Computed values

We ran the Wannier-Mott model (on r2SCAN's masses and permittivity) on zinc-blende AlP in F-43m (remark: by the Wannier-Mott model) and found that its calculated binding energy of the exciton that the optical gap counts is 0.03 eV.

When Pr2SiO4Te in Pbcm is calculated with the Wannier-Mott model (on r2SCAN's masses and permittivity) (remark: by the Wannier-Mott model; 4f levels left out), the calculated binding energy of the exciton that the optical gap counts is 0.18 eV.

When holmium oxide telluride in I4/mmm, tetragonal is calculated with the Wannier-Mott model (on r2SCAN's masses and permittivity) (remark: by the Wannier-Mott model; 4f levels left out), the calculated binding energy of the exciton that the optical gap counts is 0.06 eV.

We ran G0W0 with the Bethe-Salpeter equation (from r2SCAN) on TiSn2O6 in Pbcn, orthorhombic (remark: only a ceiling) and found that its calculated binding energy of the exciton that the optical gap counts is 0.48 eV.

When CdGa2SiP4 in I-42m, tetragonal is calculated with the Wannier-Mott model (on r2SCAN's masses and permittivity) (remark: by the Wannier-Mott model), the calculated binding energy of the exciton that the optical gap counts is 0.02 eV.

When W3Te2Se4 in Cm, monoclinic is calculated with the Wannier-Mott model (on r2SCAN's masses and permittivity) (remark: by the Wannier-Mott model), the calculated binding energy of the exciton that the optical gap counts is 0.05 eV.

When Al34(NH)4(NH2)N31 in Cm is calculated with the Wannier-Mott model (on r2SCAN's masses and permittivity) (remark: by the Wannier-Mott model), the calculated binding energy of the exciton that the optical gap counts is 0.24 eV.

We ran the Wannier-Mott model (on r2SCAN's masses and permittivity) on TlIn5GaO9F3 in P1 (remark: by the Wannier-Mott model) and found that its calculated binding energy of the exciton that the optical gap counts is 0.16 eV.

When KTmZrSe4 in Pnma, orthorhombic is calculated with the Wannier-Mott model (on r2SCAN's masses and permittivity) (remark: by the Wannier-Mott model; 4f levels left out), the calculated binding energy of the exciton that the optical gap counts is 0.08 eV.

When MgGa2SiP4 in I-42m, tetragonal is calculated with the Wannier-Mott model (on r2SCAN's masses and permittivity) (remark: by the Wannier-Mott model), the calculated binding energy of the exciton that the optical gap counts is 0.04 eV.

We ran the Wannier-Mott model (on r2SCAN's masses and permittivity) on wurtzite ZnO in P63mc (remark: by the Wannier-Mott model) and found that its calculated binding energy of the exciton that the optical gap counts is 0.10 eV.

We ran the Wannier-Mott model (on r2SCAN's masses and permittivity) on AlSi2S in P-3m1, trigonal (remark: by the Wannier-Mott model) and found that its calculated binding energy of the exciton that the optical gap counts is 0.05 eV.